Simulation summary

RPBE//rev-vdW-DF2 run on NH3* → NH2* + H* step on the (0001) facet of Ru precovered with 1.3 hfac per nm², 1.59 nm² cell, hfac: hexafluoroacetylacetonate finished: activation barrier from the adsorbed reactant = 1.58 eV, reverse activation barrier from the separately adsorbed products = 1.24 eV
RPBE//rev-vdW-DF2 run on elementary step Si3H8* → SiH3SiHSiH3* + H* on the EtCp-precovered (3.4 per nm²) Si-terminated CoSi2(111) surface, simulation cell of 1.49 nm² in the surface plane (remark: the layer has a lower arrangement that the search missed; the reactant is unbound in this method, so this means little) finished: activation barrier from the adsorbed reactant = 3.12 eV
rev-vdW-DF2 run on decomposition of adsorbed CCHCC(O)CH2CH2CC to adsorbed CH2C(O)CCHC and adsorbed CH2CC on the Ir(100) surface (remark: this method missed its lab check) finished: activation barrier from the adsorbed reactant = 1.41 eV
r2SCAN+rVV10//rev-vdW-DF2 run on Si2H6* → SiH3SiH2* + H* step on Ni-terminated δ-Ni2Si(100), indexed with b < a < c, at an Cl precoverage of 5.7 nm⁻², simulation cell of 1.05 nm² in the surface plane (remark: the same calculation in rev-vdW-DF2 missed its lab check on clean surfaces' barriers; the layer rearranges into a higher form than its reference, and a lower one may exist; it may split as it lands; the barrier may be too high, as the path starts above the reactants' lowest state; the saddle has no imaginary mode on a rigid slab) finished: activation barrier from the adsorbed reactant = 0.34 eV
optB88-vdW//rev-vdW-DF2 run on CH2CCH* dissociation to CHCCH* + H* at the (100) surface of rhodium (remark: the same calculation in rev-vdW-DF2 missed its lab check) finished: activation barrier from the adsorbed reactant = 0.93 eV
optB88-vdW//rev-vdW-DF2 run on the reaction Al(C2H5)Cl2* → Al(C2H5)Cl* + Cl* on Al/Cu-terminated η2-CuAl(001) (axes b < c < a) (remark: the same calculation in rev-vdW-DF2 missed its lab check) finished: activation barrier from the adsorbed reactant = 0.45 eV, energy of the transition state relative to the gas-phase reactant = -1.78 eV
optB88-vdW//rev-vdW-DF2 run on cleavage of Si2H6* to 2 SiH3* on Si-terminated tetragonal MoSi2(112) at 5.6 nm⁻² I precoverage, simulation cell of 1.24 nm² in the surface plane (remark: the same calculation in rev-vdW-DF2 missed its lab check on clean surfaces' barriers; the surface itself rearranges; the barrier may be far too high, as the path may not begin at the reactant's lowest pose; the layer rearranges into a higher form than its reference, and a lower one may exist; the search may have missed a lower arrangement of the layer) finished: activation barrier from the adsorbed reactant = 1.93 eV, reverse activation barrier from the separately adsorbed products = 1.67 eV
rev-vdW-DF2 run on reaction Zr(N(CH3)2)3* → Zr(N(CH3)2)2* + N(CH3)2* on Al-terminated D023-ZrAl3(110) (remark: this method missed its lab check) finished: activation barrier from the adsorbed reactant = 0.94 eV
rev-vdW-DF2 run on Al(C2H5)F2* → Al(C2H5)F* + F* on Al/Ru-terminated RuAl(110) (remark: this method missed its lab check; the top lies below the separated reactants or products) finished: activation barrier from the adsorbed reactant = 0.50 eV, energy of the transition state relative to the gas-phase reactant = -1.34 eV
RPBE//rev-vdW-DF2 run on Co(CO)4* → Co(CO)3* + CO* over CoSi(100) terminated by Co and Si, N(CH3)2 precoverage 2.6 nm⁻², simulation cell of 1.17 nm² in the surface plane (remark: an adsorbed state may be short-lived; it may split as it lands; the barrier may be too high, as the path starts above the reactants' lowest state; the saddle is mainly another motion than the bond's breaking) finished: activation barrier from the adsorbed reactant = 0.77 eV
optB88-vdW//rev-vdW-DF2 run on Mo(CH2CHCHCH2)3(ads) → Mo(CH2CHCHCH2)2(CH2CHCHCH)(ads) + H(ads) on Mo(110) at a H precoverage of 11.4 nm⁻², simulation cell of 1.75 nm² in the surface plane (remark: the same calculation in rev-vdW-DF2 missed its lab check on clean surfaces' barriers; the barrier may be far too high, as the path may not begin at the reactant's lowest pose) finished: activation barrier from the adsorbed reactant = 1.10 eV, energy of the transition state relative to the gas-phase reactant = -1.62 eV
rev-vdW-DF2 run on the reaction AlH(hfac)* → AlH* + hfac* on Al/Cu-terminated θ-CuAl2(101), hfac: hexafluoroacetylacetonate (remark: this method missed its lab check; the saddle has no imaginary mode on a rigid slab) finished: activation barrier from the adsorbed reactant = 1.44 eV